We ran r²SCAN+U shifted to the HSE06 gap on brackebuschite (HMnO₉Pb₂V₂) and found that its long-wavelength refractive index is 2.18, its ε_∞ is 4.73, its refractive index at 589 nm is 2.25, its long-wavelength birefringence is 0.138, its birefringence at 589 nm is 0.152 and its photon energy at which the direct absorption coefficient reaches 1 μm⁻¹ is 3.29 eV.

We ran r²SCAN on GaPd₈Sb₂ (C2/m, No. 12) and found that its spectral width of the hyperbolic regime is 0.00 eV and its average interband contribution to Im(ε) in the 800–2500 nm range is 35.